Calculated properties

bare Ru(0001), reaction Ru(dmbd)(CO)3 → C9H9O3Ru* + H* (by C-H scission; Ru(dmbd)(CO)3 = tricarbonyl(2,3-dimethylbutadiene)ruthenium) at a full inhibitor layer of 3-hexyne (bound by hexyne → C6H9* + ½ H2; 3.2 per nm²), less one molecule per cell,, 1.57 nm² cell; optB88-vdW//r²SCAN+rVV10 (remark: not checked against measurements; a product has no bond to the surface, and might desorb); reaction energy (from the separated reactants to the adsorbed products): 0.62 eV
a-InGaZnO$_{4}$ (6.9 OH/nm²), surface Ga atom (bonded to 5 O; 4.4 Å below the adsorbate-free surface's top heavy atom) beside reacted GaCl3 (split into Cl2Ga (on O) and Cl (on Zn)), surface concentration Γ = 0.86 nm⁻²; PBEsol ΔSCF on r²SCAN+rVV10 geometries (remark: its lab check passed, but had no case like this; one small patch, and a learned potential made the glass; the surface is metastable, as it has a lower form; other products may be lower); core-level Ga 2p3/2 binding-energy shift (relative to the substrate's own line): 0.19 eV
Al–Br pair (neutral atoms, isolated), state: lowest found, energy reference: free atoms; scalar-relativistic r²SCAN (remark: not checked against measurements); interaction energy (1.8 Å apart): -1.779 eV; interaction energy (2 Å apart): -3.897 eV
fcc Ca (space group Fm-3m); TASK (remark: not checked against measurements); product ρλ of resistivity and mean free path (constant mean free path): 16.5 ×10⁻¹⁶ Ω m²
ZrO$_{2}$ doped with 12.5% Mo (cation-site basis) in the polar orthorhombic Pca2_1 phase, with 6.25% cation vacancies (cation-site basis) as charge compensation, σ = 0, single SQS configuration, Zr$_{26}$Mo$_{4}$O$_{64}$; r²SCAN (remark: not checked against measurements; uncertain, as one strain is very soft); Hill bulk modulus: 147 GPa; Hill shear modulus: 65 GPa
GaAs (F-43m) with Cd on 3.12% of the Ga sites (6.9×10²⁰ cm⁻³), periodic array of neutral dopants, at the undoped r2SCAN lattice, no spin-orbit coupling; r²SCAN (remark: not checked against measurements); Fermi level below the valence band edge (undoped host with as many holes in jellium): 0.224 eV
a-Al$_{2}$O$_{3}$ (7.2 OH/nm²), reaction O-H* + RuCpEt(CO)2 → O-Ru(C5H5)(CO)2* + C2H6 (RuCpEt(CO)2 = dicarbonyl(cyclopentadienyl)(ethyl)ruthenium), 1.11 nm² supercell, gas pressure 10 Pa; transition-state theory on optB88-vdW//r²SCAN+rVV10 (remark: r2SCAN+rVV10 missed its lab check on sticking probabilities; includes a surface proton's move; one patch of a glass that a learned potential made; the saddle may be that of another motion; the slab has a lower form; with estimated vibrations); log10 of the net rate per site in s⁻¹, ignoring competing reactions (150 °C): -9.1; log10 of the net rate per site in s⁻¹, ignoring competing reactions (250 °C): -7.7; log10 of the net rate per site in s⁻¹, ignoring competing reactions (350 °C): -6.7; log10 of the net rate per site in s⁻¹, ignoring competing reactions (450 °C): -6.0
reaction Ti(CH3C(CH2)CH3)(N(CH3)2)2Cl* → Ti(N(CH3)2)2Cl* + CH3C(CH2)CH3* on Al-terminated Al3Ti(110); harmonic transition-state theory on RPBE//rev-vdW-DF2; log10 of the forward rate constant in s⁻¹ (200 °C): 11.3; log10 of the forward rate constant in s⁻¹ (300 °C): 11.8; log10 of the forward rate constant in s⁻¹ (400 °C): 12.2; log10 of the backward rate constant in s⁻¹ (300 °C, per site at unit coverages): -1.2
Ir_3 cluster on Si(111):H with each top-layer Si atom bonded to one H, lowest energy found, reactions with the surface allowed; GGA-PBEsol (remark: the same calculation in r2SCAN+rVV10 missed its lab check; it reacts with the surface, and a lower structure may well be missing); binding energy per atom against isolated adatoms (positive if bound): 1.30 eV; energy per atom relative to the bulk metal: 0.70 eV; binding energy per atom against free atoms (positive if bound): 7.67 eV
a free-standing (001) film of 6 cation layers cut from anatase (I41/amd) TiO2, 2×2 cell, with 6 H2O taken up on each face per 57 Å² cell; r²SCAN+rVV10 (remark: not checked against measurements; some molecules are loosely bound and turn easily; sensitive to the arrangement of H; the k-mesh can miss a band edge); ionisation energy (face with the higher vacuum level): 6.20 eV; ionisation energy (face with the lower vacuum level): 6.13 eV; electron affinity (face with the higher vacuum level): 3.74 eV; electron affinity (face with the lower vacuum level): 3.67 eV; calculated band gap (counting any surface states): 2.46 eV
Zr-substituted Ruddlesden-Popper Sr$_{4}$Ti$_{3}$O$_{10}$ (1 Zr on Ti sites per 2 f.u.), fully relaxed, space group C2/m, axes of the ideal Ruddlesden-Popper cell with a ≤ b; PBEsol on r²SCAN+rVV10 geometries (remark: not checked against measurements); mean Born effective charge of Zr along a: 6.50 e; mean Born effective charge of Zr along b: 6.50 e; mean Born effective charge of Zr along c: 5.96 e; mean Born effective charge of O along a: -3.04 e; mean Born effective charge of O along b: -3.04 e; mean Born effective charge of O along c: -2.89 e
Sn at the coincidence interface of Mo(001) with TiN(001), one solute atom per 0.79 nm², matched at 8:9 surface cells, rotated by 45°, TiN strained by -0.7% and -0.7%; GGA-PBEsol (remark: the same calculation in r2SCAN missed its lab check; an idealized interface, with no sites tried inside the TiN); Rice-Wang change in the work of separation per solute atom (negative if embrittling) (solute on the Mo fracture surface): -1.62 eV